Relaxed structures from a DFT study of Li on Al's site in InAl3As4 (P-43m)

They can include metastable forms and reference structures, such as a clean host or a free molecule. Learned potentials proposed many of the starting structures, and made any amorphous part.

A periodic cell (Al17As24In6Li, charge +4), relaxed in DD-RSH-CAM:
48
Lattice="-5.7807 -5.7807 5.7807 -5.7807 5.7807 5.7807 -5.7807 0 -11.5614" pbc="T T T"
As -7.218 1.574 -7.349
Al -8.718 -2.813 -5.785
Al -8.687 2.953 -5.848
In -5.874 -0.081 -5.685
As -10.103 -4.245 -4.275
As -10.086 1.579 -4.275
As -7.385 -1.515 -4.227
As -11.661 -2.688 -3.084
Al -2.955 0.032 -2.956
Al -5.856 2.893 -2.95
Al -5.812 -2.876 -2.902
Al -8.72 0.044 -2.918
Al -11.612 3 -2.938
As -4.331 -1.445 -1.555
Li -10.211 -4.272 -1.505
As -7.347 -4.236 -1.531
As -10.103 -1.506 -1.53
As -7.359 1.547 -1.544
As -13.072 1.599 -1.502
As -10.109 4.356 -1.542
In -5.802 0.084 -0.066
Al -8.742 2.929 -0.057
In -11.619 0.025 -0.031
In -0.076 0.035 -0.018
Al -8.612 -2.817 0.057
As -10.105 -4.228 1.44
As -13.096 -1.501 1.431
As -10.127 1.551 1.435
As -1.562 -1.468 1.453
As -7.303 -1.367 1.481
As -4.305 1.595 1.517
As -7.386 4.299 1.461
Al -5.846 -2.791 2.816
Al -14.401 -0.04 2.836
Al -8.757 0.065 2.812
Al -2.873 0.069 2.808
Al -5.889 2.964 2.833
As -7.28 -4.252 4.187
As -4.28 -1.475 4.21
As -10.17 -1.416 4.179
As -7.418 1.563 4.232
Al -9.042 -3.148 5.393
In -5.606 0.289 5.503
Al -8.742 2.986 5.735
In -11.673 0 5.764
As -10.167 1.591 7.18
Al -9.058 0.413 8.945
As -10.107 -1.48 10.002

A periodic cell (Al17As24In6Li, charge +3, net moment 1 μB), relaxed in DD-RSH-CAM:
48
Lattice="-5.7807 -5.7807 5.7807 -5.7807 5.7807 5.7807 -5.7807 0 -11.5614" pbc="T T T"
As -7.239 1.568 -7.348
Al -8.738 2.912 -5.852
Al -8.742 -2.799 -5.832
In -5.893 -0.085 -5.699
As -10.166 1.504 -4.359
As -10.096 -4.244 -4.296
As -7.407 -1.517 -4.233
As -11.659 -2.677 -3.102
Al -2.951 0.038 -2.958
Al -5.851 2.905 -2.957
Al -11.587 2.967 -2.971
Al -5.817 -2.866 -2.91
Al -8.744 0.085 -2.949
As -4.33 -1.442 -1.556
As -7.354 1.552 -1.551
As -10.112 4.353 -1.551
Li -10.216 -4.237 -1.488
As -7.345 -4.24 -1.53
As -10.088 -1.487 -1.539
As -13.07 1.599 -1.522
In -5.792 0.096 -0.058
Al -8.737 2.937 -0.057
In -11.632 0.018 -0.039
In -0.095 0.029 -0.015
Al -8.599 -2.795 0.056
As -10.103 -4.226 1.425
As -13.12 -1.516 1.412
As -10.133 1.552 1.429
As -1.579 -1.476 1.468
As -7.292 -1.361 1.503
As -4.276 1.614 1.501
As -7.368 4.282 1.482
Al -5.804 -2.778 2.845
Al -14.408 -0.037 2.825
Al -8.738 0.104 2.838
Al -2.914 0.058 2.84
Al -5.862 2.929 2.867
As -7.282 -4.236 4.184
As -10.155 -1.413 4.173
As -4.353 -1.401 4.278
As -7.341 1.517 4.275
Al -8.917 -3.016 5.473
Al -8.715 2.961 5.703
In -11.663 -0.008 5.769
In -6.011 -0.098 5.868
As -10.159 1.598 7.17
Al -8.973 0.355 8.846
As -10.099 -1.459 9.998

A periodic cell (Al17As24In6Li, charge +2), relaxed in DD-RSH-CAM with forces of up to 0.10 eV/Å left:
48
Lattice="-5.7807 -5.7807 5.7807 -5.7807 5.7807 5.7807 -5.7807 0 -11.5614" pbc="T T T"
As -7.247 1.545 -7.311
Al -8.777 -2.764 -5.854
Al -8.821 2.839 -5.817
In -5.883 -0.103 -5.692
As -10.353 1.336 -4.469
As -10.093 -4.242 -4.288
As -7.43 -1.508 -4.229
As -11.645 -2.713 -3.027
Al -8.806 0.114 -2.984
Al -11.591 2.922 -3.024
Al -5.814 -2.849 -2.919
Al -2.917 0.066 -2.944
As -4.314 -1.427 -1.561
As -7.359 1.544 -1.57
As -10.123 4.335 -1.58
As -7.333 -4.241 -1.536
As -10.063 -1.489 -1.507
As -13.096 1.602 -1.529
Li -10.159 -4.266 -1.441
In -5.709 0.182 -0.053
Al -8.723 2.952 -0.07
In -11.665 0.007 -0.042
In -0.124 0.067 -0.039
Al -8.552 -2.771 0.074
As -10.08 -4.222 1.418
As -13.149 -1.559 1.404
As -10.144 1.562 1.4
As -4.143 1.743 1.413
As -1.586 -1.459 1.463
As -7.228 -1.317 1.495
As -7.344 4.294 1.48
Al -11.606 -2.871 2.834
Al -5.758 -2.782 2.844
Al -14.404 -0.043 2.811
Al -8.732 0.139 2.826
Al -2.947 0.099 2.816
Al -5.808 2.905 2.829
As -7.303 -4.16 4.19
As -10.089 -1.438 4.15
As -4.395 -1.33 4.293
As -7.276 1.509 4.252
Al -8.508 -2.571 5.664
In -11.62 -0.038 5.723
Al -8.67 2.951 5.661
In -6.408 -0.434 5.866
As -10.137 1.595 7.134
Al -8.998 0.345 8.841
As -10.114 -1.463 10.02

A periodic cell (Al17As24In6Li, charge +1, net moment 1 μB), relaxed in DD-RSH-CAM with forces of up to 0.13 eV/Å left:
48
Lattice="-5.7807 -5.7807 5.7807 -5.7807 5.7807 5.7807 -5.7807 0 -11.5614" pbc="T T T"
As -7.448 1.522 -7.262
In -5.745 0.081 -5.859
Al -8.582 -2.847 -5.827
In -11.639 -5.695 -5.694
In -11.613 -0.067 -5.71
Al -8.756 2.898 -5.741
As -9.838 -4.295 -4.31
As -7.224 -1.46 -4.327
As -10.118 1.489 -4.253
Li -11.593 -3.013 -2.96
Al -8.617 0.032 -2.959
Al -2.898 -0.012 -2.884
Al -11.577 2.919 -2.89
As -7.225 -4.28 -1.506
As -9.887 -1.514 -1.528
As -4.283 -1.513 -1.51
As -13.042 1.487 -1.53
As -7.283 1.52 -1.522
As -10.044 4.293 -1.53
As -15.882 -1.449 -1.448
In -11.552 -0.081 -0.087
Al -8.604 -2.934 0.012
In -5.801 -0.001 -0.007
Al -8.674 2.898 -0.022
As -10.036 -4.268 1.497
As -13.051 -1.531 1.468
As -7.291 -1.491 1.519
As -1.55 -1.479 1.545
As -10.048 1.476 1.456
As -4.335 1.514 1.527
As -7.298 4.268 1.516
Al -11.55 -2.897 2.867
Al -5.824 -2.896 2.92
Al -14.355 -0.032 2.916
Al -8.685 -0.002 2.893
Al -2.98 -0.001 2.912
Al -11.542 2.889 2.853
Al -5.82 2.9 2.942
As -7.342 -4.252 4.301
As -10.08 -1.507 4.255
As -4.325 -1.526 4.311
As -7.314 1.484 4.317
Al -8.75 -2.885 5.795
In -11.543 -0.018 5.804
Al -8.688 2.901 5.8
As -7.437 -1.516 7.336
As -10.096 1.544 7.304
Al -8.739 0.042 8.688

A periodic cell (Al17As24In6Li, charge -1, net moment 1 μB), relaxed in DD-RSH-CAM:
48
Lattice="-5.7807 -5.7807 5.7807 -5.7807 5.7807 5.7807 -5.7807 0 -11.5614" pbc="T T T"
As -7.305 -1.481 -10.026
Al -8.698 0.007 -8.595
As -7.331 1.521 -7.298
As -10.083 -1.532 -7.249
Al -8.622 -2.908 -5.793
In -5.826 0.034 -5.835
Al -8.703 2.817 -5.792
In -11.56 -5.732 -5.718
As -9.935 -4.266 -4.256
As -7.245 -1.515 -4.288
As -10.091 1.477 -4.265
Li -11.627 -2.899 -2.91
Al -8.632 0.002 -2.915
Al -2.89 0.001 -2.889
Al -11.559 2.89 -2.896
As -7.257 -4.298 -1.504
As -15.844 -1.483 -1.483
As -9.924 -1.544 -1.539
As -4.273 -1.515 -1.51
As -13.053 1.479 -1.54
As -7.266 1.521 -1.523
As -10.053 4.288 -1.516
In -11.551 -0.088 -0.088
Al -8.623 -2.901 0.008
In -5.779 0.007 0.002
Al -8.676 2.891 -0.022
As -10.043 -4.294 1.477
As -13.066 -1.549 1.461
As -7.27 -1.503 1.527
As -10.066 1.474 1.459
As -4.276 1.507 1.517
As -7.292 4.272 1.501
Al -11.544 -2.896 2.848
Al -5.796 -2.9 2.93
Al -14.401 -0.027 2.874
Al -8.672 0.011 2.884
Al -11.552 2.869 2.876
Al -5.781 2.904 2.901
As -10.068 -1.509 4.238
As -7.315 -4.273 4.309
As -7.289 1.518 4.27
Al -8.693 -2.836 5.798
In -11.538 -0.014 5.784
In -5.852 -0.043 5.815
Al -8.664 2.899 5.793
As -7.342 -1.519 7.302
As -10.082 1.535 7.293
Al -8.689 -0.006 8.62

A periodic cell (Al17As24In6Li, charge -2), relaxed in DD-RSH-CAM:
48
Lattice="-5.7807 -5.7807 5.7807 -5.7807 5.7807 5.7807 -5.7807 0 -11.5614" pbc="T T T"
As -7.289 -1.48 -10.044
Al -8.685 -0.006 -8.596
As -7.313 1.513 -7.314
As -10.068 -1.541 -7.243
Al -8.666 -2.969 -5.756
In -5.845 0.019 -5.82
Al -8.68 2.812 -5.802
As -7.289 -1.514 -4.27
As -10.071 1.484 -4.253
As -10.036 -4.265 -4.243
Li -11.568 -2.883 -2.893
Al -5.798 -2.886 -2.882
Al -2.893 0.016 -2.89
Al -11.564 2.885 -2.89
Al -8.667 -0.009 -2.84
As -7.3 -4.284 -1.507
As -10.017 -1.524 -1.53
As -4.274 -1.502 -1.502
As -13.055 1.484 -1.525
As -7.263 1.54 -1.51
As -10.054 4.297 -1.519
In -11.511 -0.042 -0.05
Al -8.669 -2.832 -0.015
In -17.277 0.02 0.036
In -5.788 0.009 0.007
Al -8.686 2.905 -0.01
As -10.044 -4.286 1.468
As -13.056 -1.537 1.461
As -7.277 -1.5 1.539
As -10.073 1.521 1.506
As -4.266 1.497 1.507
As -7.288 4.282 1.502
Al -11.549 -2.89 2.844
Al -14.443 -0.005 2.815
Al -5.799 -2.891 2.937
Al -8.673 0.029 2.891
Al -5.769 2.895 2.883
As -10.068 -1.503 4.243
As -7.302 -4.287 4.314
As -7.274 1.523 4.276
As -4.272 4.265 4.269
Al -8.675 -2.833 5.798
In -11.555 0.009 5.77
In -5.829 -0.041 5.825
Al -8.66 2.904 5.795
As -7.325 -1.519 7.307
As -10.082 1.538 7.293
Al -8.676 -0.01 8.622

A periodic cell (Al17As24In6Li, charge -1, net moment 1 μB), relaxed in DD-RSH-CAM:
48
Lattice="-5.7807 -5.7807 5.7807 -5.7807 5.7807 5.7807 -5.7807 0 -11.5614" pbc="T T T"
As -7.32 -1.496 -10.009
Al -8.714 0.011 -8.596
As -7.335 1.512 -7.307
As -10.094 -1.523 -7.247
Al -8.607 -2.868 -5.799
In -5.829 0.047 -5.823
Al -8.69 2.823 -5.793
As -9.886 -4.363 -4.349
As -7.248 -1.495 -4.267
As -10.079 1.489 -4.265
Li -11.632 -2.904 -2.904
Al -8.66 -0.001 -2.879
Al -2.903 0.005 -2.888
Al -11.556 2.883 -2.891
As -9.961 -1.581 -1.575
As -7.263 -4.278 -1.493
As -15.843 -1.483 -1.483
As -4.29 -1.505 -1.505
As -13.051 1.485 -1.522
As -7.271 1.522 -1.516
As -10.063 4.288 -1.503
In -11.513 -0.091 -0.099
Al -8.652 -2.872 0.003
In -5.79 0.013 0.014
In -0.058 0.019 0.033
Al -8.675 2.896 -0.012
As -10.052 -4.279 1.49
As -13.054 -1.534 1.455
As -7.287 -1.497 1.532
As -10.067 1.478 1.459
As -4.291 1.519 1.525
As -7.293 4.284 1.506
Al -11.554 -2.888 2.861
Al -5.8 -2.888 2.921
Al -14.382 -0.046 2.908
Al -8.675 0.025 2.892
Al -11.551 2.868 2.873
Al -5.796 2.907 2.909
As -10.069 -1.501 4.244
As -7.329 -4.256 4.293
As -7.292 1.522 4.293
Al -8.703 -2.832 5.802
In -11.546 -0.005 5.784
In -5.849 -0.033 5.834
Al -8.682 2.904 5.797
As -7.342 -1.524 7.3
As -10.084 1.53 7.301
Al -8.677 -0.002 8.628

A periodic cell (Al17As24In6Li), relaxed in DD-RSH-CAM:
48
Lattice="-5.7807 -5.7807 5.7807 -5.7807 5.7807 5.7807 -5.7807 0 -11.5614" pbc="T T T"
As -7.31 -1.462 -10.027
As -10.078 -1.516 -7.251
As -7.438 1.541 -7.228
Al -8.586 -2.884 -5.833
In -5.773 0.074 -5.843
In -11.581 -5.691 -5.712
In -11.624 -0.081 -5.714
Al -8.766 2.902 -5.734
As -9.903 -4.226 -4.308
As -7.248 -1.481 -4.308
As -10.116 1.467 -4.241
Li -11.595 -2.974 -2.911
Al -8.649 -0.01 -2.905
Al -2.898 -0.003 -2.886
Al -11.57 2.922 -2.892
Al -5.789 2.882 -2.928
As -7.25 -4.269 -1.499
As -9.934 -1.573 -1.521
As -4.279 -1.511 -1.501
As -13.026 1.467 -1.547
As -7.289 1.519 -1.524
As -10.046 4.31 -1.532
In -11.526 -0.089 -0.08
Al -8.611 -2.889 0.025
In -5.803 0.002 -0.008
Al -8.683 2.9 -0.022
As -10.036 -4.271 1.494
As -13.066 -1.513 1.475
As -7.268 -1.5 1.539
As -10.056 1.481 1.471
As -4.321 1.516 1.508
As -7.301 4.269 1.507
Al -5.796 -2.896 2.931
Al -14.399 0.022 2.88
Al -8.683 -0.004 2.892
Al -2.951 0.026 2.915
Al -11.546 2.89 2.869
Al -5.815 2.893 2.921
As -10.096 -1.507 4.242
As -7.328 -4.264 4.298
As -7.308 1.486 4.307
As -4.323 4.311 4.305
Al -8.745 -2.868 5.767
In -11.549 -0.004 5.796
Al -8.676 2.903 5.805
As -7.411 -1.566 7.305
As -10.076 1.53 7.306
Al -8.706 -0.005 8.659

A periodic cell (Al17As24In6Li, net moment 2 μB), relaxed in DD-RSH-CAM:
48
Lattice="-5.7807 -5.7807 5.7807 -5.7807 5.7807 5.7807 -5.7807 0 -11.5614" pbc="T T T"
As -7.457 1.497 -7.272
As -10.088 -1.536 -7.243
In -5.751 0.069 -5.86
Al -8.61 -2.895 -5.796
Al -8.757 2.896 -5.757
In -11.584 -5.7 -5.699
In -11.606 -0.081 -5.698
As -9.92 -4.255 -4.255
As -7.241 -1.463 -4.322
As -10.1 1.485 -4.252
Li -11.588 -2.951 -2.891
Al -8.626 0.023 -2.914
Al -2.894 0.003 -2.888
Al -11.574 2.906 -2.89
As -9.924 -1.531 -1.551
As -7.245 -4.282 -1.509
As -4.273 -1.511 -1.512
As -13.048 1.489 -1.529
As -7.275 1.533 -1.522
As -10.036 4.294 -1.538
In -11.541 -0.076 -0.086
Al -8.613 -2.889 -0.003
In -5.805 -0.005 -0.017
Al -8.678 2.899 -0.014
As -10.033 -4.264 1.482
As -13.052 -1.533 1.465
As -7.283 -1.49 1.526
As -1.533 -1.479 1.528
As -10.063 1.48 1.463
As -4.33 1.502 1.509
As -7.297 4.273 1.514
Al -11.55 -2.893 2.86
Al -5.816 -2.89 2.92
Al -14.381 -0.011 2.872
Al -8.681 0.013 2.892
Al -2.981 -0.019 2.898
Al -11.549 2.892 2.858
Al -5.809 2.893 2.926
As -7.324 -4.26 4.309
As -10.078 -1.498 4.252
As -7.294 1.48 4.318
As -4.332 4.319 4.317
Al -8.74 -2.877 5.79
In -11.548 -0.005 5.795
Al -8.677 2.897 5.797
As -7.425 -1.537 7.345
As -10.087 1.54 7.305
Al -8.73 0.024 8.683

A periodic cell (Al17As24In6Li, charge +1, net moment 3 μB), relaxed in DD-RSH-CAM with forces of up to 0.10 eV/Å left:
48
Lattice="-5.7807 -5.7807 5.7807 -5.7807 5.7807 5.7807 -5.7807 0 -11.5614" pbc="T T T"
As -7.462 1.452 -7.227
Al -8.615 -2.875 -5.801
In -5.719 0.055 -5.839
In -11.613 -5.714 -5.714
In -11.601 -0.054 -5.714
Al -8.748 2.911 -5.746
As -9.921 -4.283 -4.285
As -7.249 -1.462 -4.318
As -10.095 1.49 -4.251
Li -11.602 -2.965 -2.886
Al -8.624 0.024 -2.913
Al -2.894 -0.002 -2.89
Al -11.574 2.904 -2.887
As -9.939 -1.533 -1.556
As -7.246 -4.262 -1.519
As -4.274 -1.506 -1.513
As -13.05 1.491 -1.52
As -7.268 1.54 -1.518
As -10.033 4.282 -1.533
In -11.529 -0.062 -0.08
Al -8.618 -2.889 -0.002
In -5.802 -0.011 -0.018
Al -8.669 2.898 -0.011
As -10.022 -4.259 1.491
As -13.038 -1.523 1.466
As -7.282 -1.488 1.527
As -1.535 -1.49 1.528
As -10.051 1.487 1.466
As -4.33 1.52 1.521
As -7.295 4.276 1.512
Al -11.541 -2.893 2.861
Al -5.819 -2.894 2.919
Al -14.379 -0.024 2.89
Al -8.679 0.01 2.889
Al -2.983 -0.033 2.884
Al -11.54 2.893 2.852
Al -5.821 2.897 2.929
As -7.329 -4.263 4.296
As -10.075 -1.491 4.251
As -4.319 -1.532 4.317
As -7.309 1.49 4.313
As -4.327 4.316 4.321
Al -8.737 -2.891 5.778
In -11.553 -0.008 5.791
Al -8.686 2.895 5.798
As -7.423 -1.508 7.314
As -10.092 1.538 7.3
Al -8.735 0.025 8.696

A periodic cell (Al17As24In6Li, charge +1, atomic moments summing to 0.5 μB), relaxed in r2SCAN with forces of up to 0.14 eV/Å left:
48
Lattice="-5.7807 -5.7807 5.7807 -5.7807 5.7807 5.7807 -5.7807 0 -11.5614" pbc="T T T"
As -7.443 1.516 -7.267
In -5.766 0.074 -5.853
Al -8.593 -2.856 -5.839
Al -8.74 2.9 -5.751
In -11.611 -5.708 -5.708
In -11.618 -0.068 -5.699
As -9.822 -4.337 -4.355
As -7.258 -1.459 -4.325
As -10.104 1.492 -4.267
Li -11.565 -3.013 -2.962
Al -5.79 -2.875 -2.912
Al -8.618 0.05 -2.94
Al -2.911 -0.004 -2.881
Al -11.56 2.924 -2.908
As -7.256 -4.285 -1.51
As -9.867 -1.462 -1.484
As -4.292 -1.511 -1.504
As -13.025 1.497 -1.543
As -7.274 1.539 -1.518
As -10.053 4.298 -1.523
In -11.552 -0.065 -0.073
Al -8.608 -2.919 0.014
In -5.812 0.001 -0.01
Al -8.684 2.9 -0.016
As -10.04 -4.272 1.483
As -13.033 -1.538 1.477
As -7.281 -1.495 1.53
As -1.545 -1.476 1.527
As -10.06 1.499 1.489
As -4.335 1.496 1.509
As -7.309 4.275 1.518
Al -11.526 -2.896 2.875
Al -5.815 -2.902 2.93
Al -14.37 -0.045 2.901
Al -8.687 -0.003 2.9
Al -2.976 0 2.909
Al -5.826 2.878 2.918
As -7.336 -4.262 4.311
As -10.077 -1.497 4.27
As -4.326 -1.516 4.313
As -7.318 1.485 4.324
As -4.317 4.298 4.298
Al -8.746 -2.879 5.803
In -11.564 -0.011 5.793
Al -8.703 2.896 5.807
As -7.422 -1.527 7.344
As -10.103 1.526 7.307
Al -8.728 0.033 8.685
